Computed values

harmonic transition-state theory on RPBE//rev-vdW-DF2 run on reaction Ir(Me-amd)(CO)2* → Ir(Me-amd)(CO)* + CO* on Ir(111) precovered with 6.2 CH3 per nm², 1.61 nm² cell, Me-amd: N,N'-dimethylacetamidinate (remark: may be too fast, as any rise to the separated fragments isn't counted) finished: decadic logarithm of the reactive sticking coefficient at 300 °C in the absence of blocking by the layer = -20.5
harmonic transition-state theory on r2SCAN+rVV10//rev-vdW-DF2 run on reaction Ru(Me-amd)2(CO)2* → Ru(Me-amd)(CO)2* + Me-amd* on Ru(0001) precovered with 12.6 Si per nm², 1.59 nm² cell, Me-amd: N,N'-dimethylacetamidinate (remark: the same calculation in rev-vdW-DF2 missed its lab check on clean surfaces' barriers; the layer has a lower arrangement that the search missed; the surface itself rearranges; the search may have missed a lower arrangement of the layer; the path may rise further; only an estimate, as no saddle converged; may be too fast, as any rise to the separated fragments isn't counted) finished: log10 of the reactive sticking coefficient at 300 °C = 0.0
harmonic transition-state theory on RPBE//rev-vdW-DF2 run on the reaction Ti(CH3)Cl3* → Ti(CH2)Cl3* + H* on Al-terminated γ-TiAl(110) precovered with 8.8 Cl per nm², 1.37 nm² cell (remark: the layer has a lower arrangement that the search missed; the surface itself rearranges; counts from the reactant's rearranged layer; the search may have missed a lower arrangement of the layer; may include a further rebuilding of the surface; the layer is metastable; may be too fast, as any rise to the separated fragments isn't counted) finished: decadic logarithm of the reactive sticking coefficient at 300 °C in the absence of blocking by the layer = -24.7
harmonic transition-state theory on RPBE//rev-vdW-DF2 run on the reaction Rh(cod)(Cp)* → Rh(cod)* + (Cp)* on Rh(211) precovered with 7.9 O per nm², 1.78 nm² cell, cod: 1,5-cyclooctadiene (remark: the layer rearranges into a higher form than its reference, and a lower one may exist; may be too fast, as any rise to the separated fragments isn't counted) finished: decadic logarithm of the reactive sticking coefficient at 300 °C in the absence of blocking by the layer = -29.4
harmonic transition-state theory on rev-vdW-DF2 run on chd* → cyclo[CH2CHCHCHCHCH]* + H* on Mo(110) with 10.7 F nm⁻² preadsorbed, 1.12 nm² cell, chd: 1,3-cyclohexadiene (remark: this method missed its lab check on clean surfaces' barriers; the layer has a lower arrangement that the search missed; the layer rearranges into a higher form than its reference, and a lower one may exist; any barrier to entering the layer is left out; may be too fast, as any rise to the separated fragments isn't counted) finished: decadic logarithm of the reactive sticking coefficient at 300 °C in the absence of blocking by the layer = 0.0
harmonic transition-state theory on RPBE//rev-vdW-DF2 run on surface reaction SiH2Cl2* → SiH2Cl* + Cl* on the silicon-terminated (111) face of C54-phase TiSi2 at an initial N(CH3)2 coverage of 3.7 per nm², slab cell with a surface area of 1.36 nm² (remark: the layer rearranges into a higher form than its reference, and a lower one may exist; any barrier to entering the layer is left out) finished: decadic logarithm of the reactive sticking coefficient at 300 °C in the absence of blocking by the layer = -21.8
harmonic transition-state theory on rev-vdW-DF2 run on O loss from MoOCl4* to give MoCl4* and O* on the Si-terminated (112) facet of tetragonal-phase MoSi2 already carrying 6.5 Cl adatoms per nm², slab cell with a surface area of 1.24 nm² (remark: this method missed its lab check on clean surfaces' barriers; the surface itself rearranges; the layer rearranges into a higher form than its reference, and a lower one may exist; may include a further rebuilding of the surface; the barrier may be far too high, as the top wasn't joined to the reactant; any barrier to entering the layer is left out; no saddle, as the path falls straight to the products; may be too fast, as any rise to the separated fragments isn't counted) finished: decadic logarithm of the reactive sticking coefficient at 300 °C in the absence of blocking by the layer = -1.0
harmonic transition-state theory on rev-vdW-DF2 run on the reaction Ni(Me-amd)2* → Ni(CH3NC(CH3)NCH2)(Me-amd)* + H* on Ni/Si-terminated NiSi(111) precovered with 3.9 I per nm², 1.54 nm² cell, Me-amd: N,N'-dimethylacetamidinate (remark: this method missed its lab check on clean surfaces' barriers; the barrier may be far too high, as the path may not begin at the reactant's lowest pose; the layer rearranges into a higher form than its reference, and a lower one may exist; may be too fast, as any rise to the separated fragments isn't counted) finished: decadic logarithm of the reactive sticking coefficient at 300 °C in the absence of blocking by the layer = 0.0
harmonic transition-state theory on RPBE//rev-vdW-DF2 run on the reaction NbI5* → NbI4* + I* on Si-terminated NbSi2(10-12) precovered with 13.7 Si per nm², 1.53 nm² cell (remark: the layer has a lower arrangement that the search missed; the barrier may be too high, as the path starts above the reactants' lowest state; no saddle was found on the path; may be too fast, as any rise to the separated fragments isn't counted) finished: log10 of the reactive sticking coefficient at 300 °C = -2.7
harmonic transition-state theory on RPBE//rev-vdW-DF2 run on *Ni(CO)4 decomposition to *Ni(CO)3 + *CO over the Si-terminated (111) facet of NiSi2 already covered by 7.8 Cl adatoms per nm², slab cell with a surface area of 1.15 nm² (remark: no saddle was found on the path; may be too fast, as any rise to the separated fragments isn't counted) finished: decadic logarithm of the reactive sticking coefficient at 300 °C in the absence of blocking by the layer = -10.6
harmonic transition-state theory on rev-vdW-DF2 run on reaction Ni(Me-amd)2* → Ni(CH3NC(CH3)NCH2)(Me-amd)* + H* on Al/Ni-terminated NiAl(110) precovered with 7.3 CH3 per nm², 1.64 nm² cell, Me-amd: N,N'-dimethylacetamidinate (remark: this method missed its lab check on clean surfaces' barriers; the barrier may be far too high, as the path may not begin at the reactant's lowest pose; the surface itself rearranges; the layer rearranges into a higher form than its reference, and a lower one may exist; may be too fast, as any rise to the separated fragments isn't counted) finished: decadic logarithm of the reactive sticking coefficient at 300 °C in the absence of blocking by the layer = -14.7
harmonic transition-state theory on optB88-vdW//rev-vdW-DF2 run on TaBr5* → TaBr4* + Br* on H-precovered, Si-terminated TaSi2(10-12) (13.8 H/nm²), slab cell with a surface area of 1.53 nm² (remark: the same calculation in rev-vdW-DF2 missed its lab check on clean surfaces' barriers; any barrier to entering the layer is left out; may be too fast, as any rise to the separated fragments isn't counted) finished: decadic logarithm of the reactive sticking coefficient at 300 °C in the absence of blocking by the layer = -0.8